Within r²SCAN, wurtzite GaN with Zn on 8.33% of the cation sites and Si on 8.33% of the cation sites ((0001) film at +2% biaxial strain, one quasi-random Ga40Zn4Si4N48 cell, lowest unconstrained path found for polarization reversal in 48 formula units) (remark: not checked against measurements) is found to have an activation barrier for ferroelectric switching of 94.4 meV per formula unit.

Within HSE06 on r2SCAN+rVV10 geometries, Mg- and Ta-codoped o-Hf₀.₅Zr₀.₅O₂ (Pca2₁), Mg at 6.25% and Ta at 12.5% of the cation sublattice (stress-free, single Hf₁₃Zr₁₃Ta₄Mg₂O₆₄ special quasirandom structure, collective polarization reversal through the Pbcm intermediate with oxygen crossing the cation planes) (remark: not checked against measurements) is found to have an activation barrier for ferroelectric switching of 182.7 meV per formula unit.

Within r²SCAN, wurtzite Zn₀.₆₇Mg₀.₃₃O:La with 4.17% cation-site substitution and 2.08% of cation sites vacant for charge compensation (zero pressure, single Zn₂₉Mg₁₆La₂O₄₈ SQS realization, uniform (no nucleation or domain walls) switching through the layered hexagonal structure) (remark: not checked against measurements) is found to have an activation barrier for ferroelectric switching of 47.9 meV per formula unit, an E_reversed − E_initial (dopants fixed in place) of 1.0 meV per formula unit and a switched charge density along c divided by two (Ps) of 73.5 μC cm⁻².

the polar Pca2₁ phase of Hf₀.₅Zr₀.₅O₂ with 6.25 cat.% Sr and compensating vacancies on 3.12% of O sites (ε = +2% (biaxial), (111) film, Hf₁₅Zr₁₅Sr₂O₆₂ SQS supercell, uniform P reversal, spacer and polar layers trading places) was studied in r²SCAN (remark: not checked against measurements), where its activation barrier for ferroelectric switching equals 38.2 meV per formula unit, its E_reversed − E_initial (dopants fixed in place) equals 33.6 meV per formula unit and its switched charge density along c divided by two (Ps) equals 28.9 μC cm⁻².

Y- and W-codoped o-HfO₂ (Pca2₁), Y at 12.5% and W at 6.25% of the cation sublattice (zero external stress, single Hf₂₆Y₄W₂O₆₄ SQS cell, concerted ferroelectric switching via tetragonal geometry) was studied in r2SCAN+rVV10 (remark: not checked against measurements; probably an upper bound), where its activation barrier for ferroelectric switching equals 38.2 meV per formula unit.

Within r2SCAN+rVV10, polar orthorhombic (Pca21) ZrO₂ with N on 3.12% of the anion sites and Cl on 3.12% of the anion sites (shift-across path via Pbcm (O crosses the cation planes), homogeneous reversal, Zr₃₂O₆₀N₂Cl₂ cell, zero stress) (remark: not checked against measurements) is found to have an activation barrier for ferroelectric switching of 110.3 meV per formula unit, an E_reversed − E_initial (dopants fixed in place) of 5.9 meV per formula unit and a switched charge density along c divided by two (Ps) of 62.4 μC cm⁻².

Within r2SCAN+rVV10, Pca21 Hf₀.₅Zr₀.₅O₂ with Se replacing 3.12% of the anions (zero pressure, single Hf₁₆Zr₁₆O₆₂Se₂ SQS realization, lowest switching path found with all atoms free to move independently, 32 f.u.) (remark: not checked against measurements; the path passes a structure below both polar states) is found to have an activation barrier for ferroelectric switching of 26.0 meV per formula unit.

wurtzite Al0.75Sc0.25N with Ca on 4.17% of the cation sites and Si on 4.17% of the cation sites (stress-free, one quasi-random Al32Sc12Si2Ca2N48 cell, uniform polarization reversal through the layered hexagonal structure) was studied in r²SCAN (remark: not checked against measurements), where its activation barrier for ferroelectric switching equals 147.4 meV per formula unit, its E_reversed − E_initial (dopants fixed in place) equals 16.6 meV per formula unit and its switched charge density along c divided by two (Ps) equals 115.4 μC cm⁻².